Computed values

rev-vdW-DF2 gives an antiparallel bilayer of SnS2 on H-MoTe2 sliding from AbA BaC to AbA CbA stacking (sites lettered from the bottom, anions in capitals, strained to a common lattice) (remark: not checked against measurements; rough, as the gap is nearly or fully closed; sensitive to the choice of valence shells) an interlayer binding energy for AbA BaC stacking of 20.95 meV Å⁻², a barrier to interlayer sliding (initial stacking AbA BaC) of 25.74 meV per unit cell, an interlayer slip barrier per unit area from the AbA BaC-stacked structure of 2.304 meV Å⁻², a sliding barrier (out of AbA CbA stacking) of 18.65 meV per unit cell and a peak shear stress between the layers on leaving the AbA BaC registry of 539 MPa.
RPBE//rev-vdW-DF2 predicts that the isomerization of adsorbed cyclo[BBB] to adsorbed open-chain BBB on the (321) surface of molybdenum has a reaction barrier measured from the adsorbed reactant of 0.15 eV.
GGA-PBEsol predicts that diffusion of the Si self-interstitial along the (101) twin boundary in MnP-type NiSi (remark: not checked against measurements; the defect's lowest form includes an antisite, and might come apart) has an E_segr vs the same defect in bulk NiSi (<0 = bound) of -3.03 eV.
HSE06 hybrid DFT predicts that Ta on Si's site in diamond cubic Si in Fd-3m (charge -1, spin 1, about Td symmetry, nucleus: Si with 4 Si at 2.36 Å, 8.05 Å from the atom with the most spin, mean of 24 alike) (remark: the isotropic part lacks core polarization) has an isotropic hyperfine interaction with the ²⁹Si nucleus of -0.86 MHz and a ²⁹Si dipolar hyperfine coupling T (A∥ = a_iso + 2T) of -0.03 MHz.
r²SCAN on r²SCAN+rVV10 geometries gives WS2 (2H polytype, P63/mmc) containing 5.7×10²⁰ Ta atoms per cm³ on 3.12% of its W lattice sites (regular array of neutral impurities in a bulk layered crystal clamped at its undoped r2SCAN+rVV10 lattice) (remark: not checked against measurements) a spin-orbit correction to the Fermi level's depth below the valence band maximum of the undoped host with rigid bands at the same hole density of -0.001 eV.
optB88-vdW//r²SCAN+rVV10 predicts that the reaction Ru(PhEt)(Et-chd) → Ru(PhEt)* + Et-chd* (Ru(PhEt)(Et-chd) = (1-ethyl-1,4-cyclohexadiene)(ethylbenzene)ruthenium) at a full inhibitor layer of acetic acid (bound by AcOH → C2H3O2* + ½ H2; 5.6 per nm²), less one molecule per cell, on TiN(100) (clean surface) (A = 1.78 nm² per cell) (remark: not checked against measurements) has a reaction energy to the adsorbed products, relative to the separated reactants of -1.21 eV.
rev-vdW-DF2//r²SCAN+rVV10 predicts that tricarbonyl(2,3-dimethylbutadiene)ruthenium adsorbed on bare monoclinic WO3(001) (molecularly adsorbed at 0.92 per nm²) (remark: not checked against measurements) has an E_slab+ads − E_slab − E_ads,free of -0.80 eV.
r²SCAN+rVV10 gives the reaction Si-O + H2S → Si-SH + H-O of one molecule with one Si-O bond in organosilica glass (SiCOH) with Si:CH3 = 3:2 (model composition Si27C18O45H54) (post-reaction configuration for one bond chosen for a low-lying saddle point, originally 1.63 Å long, with target Si attached to 3 O and 1 C and departing O to 2 Si at 140° relative to the bond) (remark: the glass is a bond-switching model) a net atomic charge on the attacked Si (Bader) of 3.01 e, a partial charge (Bader) on the leaving O of -1.46 e, a net atomic charge of the molecule's S from Bader analysis of -0.71 e and an AIM charge on the hydrogen atom being transferred of 0.64 e.
CCSD(T)//ωB97X-D3(BJ) gives the reaction ZrCl2I(g) + e⁻ → ZrCl2(g) + I⁻(g) (remark: not checked against measurements) a thermodynamic threshold energy at 0 K of 0.83 eV.
r2SCAN meta-GGA gives interstitial F in C in Fd-3m (neutral, 1 unpaired electron) a nearest-neighbor F–C distance of 1.29 angstrom, a distance between F and its 2nd closest neighboring C atom of 1.58 angstrom, a 3rd shortest F–C interatomic distance of 1.94 angstrom and a fluorine–carbon separation for the 4th to 5th closest neighbouring carbon atoms of 2.00 angstrom.
r²SCAN + harmonic transition-state theory predicts that a Si dangling bond bonded to two O atoms and one Si atom near the interface between SiO2 and Si(001) in model 2 (0.9 Å into the amorphous SiO2 from interface 1, total charge 0, reaction: Si-H + H2O → Si-OH + H2) (remark: one path at one site in one model; the products have a lower arrangement; only H's modes are counted; no tunnelling; not checked against measurements) has a k_H/k_D for the reverse reaction at 125 °C of 2.4 and a k_H/k_D for the reverse reaction at 400 °C of 2.1.
ωB97M-V//r²SCAN+rVV10 predicts that the reaction O-H* + SiMe3(OEt) → O-SiMe3* + EtOH (first ligand exchange) on hydroxylated (0001) surface of α-Al2O3 with a bridging OH density of 15.3 nm⁻² (A = 1.37 nm² per surface cell) (remark: not checked against measurements) has an adsorption energy of the reactant before it reacts (negative values mean binding) of -0.88 eV, a ΔE_rxn from the separated reactants to the separated products of 1.49 eV, an energy change from the separated reactants to the separated products, at the energetically preferred site found of -0.12 eV, an energy of the adsorbed products relative to the separated reactants, before desorption of 0.79 eV and a ΔE_des of the gaseous product of 0.70 eV.
PBEsol ΔSCF on r²SCAN geometries gives interstitial F next to interstitial O in 4H-SiC in P63mc (4H polytype, charge +1, on the C site with 4 Si at 1.88 to 1.90 Å, atom: O with 1 C at 1.40 Å and 2 Si at 1.74 to 1.86 Å, part of the defect) (remark: such values missed their lab check) an O 1s XPS chemical shift vs. O on the C site (q = +2) of 0.08 eV.
ωB97M-V//r²SCAN+rVV10 gives the etch step HF(g) → F (on 1 Sn) + H (on 1 O) (HF splitting its H-F bond, starting over Sn and O) on bare rutile-phase SnO2(110) slab (surface area of 1.29 nm² per cell) (remark: not checked against measurements; sensitive to the slab's thickness) a ΔE_rxn (separated reactants → product) of -2.31 eV.
HSE06 on r²SCAN geometries predicts that a Ga atom (bonded to 4 O at 1.81 to 1.90 Å) in amorphous In-Ga-Zn oxide (In:Ga:Zn = 1:2:1) (defect-free, quenched sample 2) (remark: such values missed their lab check; a learned potential made the glass) has a nuclear quadrupole coupling constant C_Q of ⁷¹Ga of 18.3 MHz.
r²SCAN+rVV10 gives the reaction HCl(g) → HCl(surface, split or whole) on initially bare AlN(10-10), after adsorbing 3.2 HCl per nm² (0.93 nm² cell) (remark: not checked against measurements) a ΔE_r averaged over coverage from 0 to this value of -3.55 eV and an avg. reaction energy, initial coverage 2.2 nm⁻², final coverage as stated of -3.24 eV.
RPBE on rescaled rev-vdW-DF2 geometries predicts that outward diffusion of H at the Al-terminated γ-TiAl(110) surface (indices of the four-atom cell, 1.5 H atoms/nm², from its most stable site 2.15 to 4.3 Å deep to that up to 2.15 Å deep) (remark: not checked against measurements) has an overall activation barrier E_a (not ZPE-corrected) of 0.16 eV.
DD-PBE0 on r²SCAN geometries gives sodium interstitial in amorphous GeO2 (total charge +1, E_F halfway between the band edges, sample mean over cells with the metal at each cell's lowest-energy site) (remark: not checked against measurements; a learned potential made the glass) a solution energy relative to a free Na atom of -4.71 eV.
r²SCAN+rVV10 gives polar Pca2₁ Hf0.5Zr0.5O2 containing Al on 6.25% of cation sites together with compensating O-site vacancies on 1.56% of O sites (fully relaxed Hf15Zr15Al2O63 supercell, one special quasi-random structure) (remark: not checked against measurements) an isotropic aggregate bulk modulus, (K_V + K_R)/2 of 201 GPa and a Hill-averaged shear modulus of 92 GPa.
HSE06 on r²SCAN+rVV10 geometries predicts that defect pyrochlore CaSnO3 (cell relaxed at zero pressure) (remark: not checked against measurements; the defect-pyrochlore cell's phonons weren't tested) has a ΔE vs. perovskite of 1397.5 meV per formula unit.
r2SCAN meta-GGA gives CrB-type HfAl in Cmcm (r2SCAN structure, axes a < c < b) an a-axis ρ₀λ figure of merit in the constant-mean-free-path approximation of 7.08 ×10⁻¹⁶ Ω m², a ρ₀λ product along b (constant mean free path approximation) of 21.3 ×10⁻¹⁶ Ω m², a ρ₀λ product along c (constant mean free path approximation) of 20.0 ×10⁻¹⁶ Ω m² and a product of bulk resistivity and electron mean free path ρ_0λ (constant λ, conductivity averaged over directions) of 12.6 ×10⁻¹⁶ Ω m².
ωB97M-V//ωB97X-D3(BJ) gives gaseous Sn(OH) (name: hydroxotin) a weight of Sn-centered 5p orbitals in the vertical-ionization hole orbital of 93 % and an rms radius of the orbital vacated by ionization without geometry relaxation of 1.9 angstrom.
HSE06 ΔSCF on r²SCAN geometries predicts that an In atom (neighbours O at 2.07, 2.10, 2.13, 2.21 and 2.23 Å; nearest metal Ga at 3.09 Å) in amorphous InGaZnO4 of low density (5.53 g/cm³) (defect-free, quenched sample 4) (remark: not checked against measurements; a learned potential made the glass) has an In 3d BE shift vs. mean In BE of the defect-free film of -0.06 eV.
r²SCAN on r²SCAN+rVV10 geometries predicts that a Hf atom (in Cl3Hf; bonded to 3 Cl, and to 4 W of the surface) of the adsorbed product of the step HfCl4 → HfCl3* + Cl* on pristine W(110) (at a coverage of 0.88/nm²) (remark: the product may have lower forms) has a Q_Bader of Hf (ground state) of 1.81 e, a final-state partial charge on Hf from Bader analysis, including the charge of the core hole of 1.35 e and a change in adsorbate Bader electron population from the ground state to the core-hole state (overestimates electron transfer) of 1.29.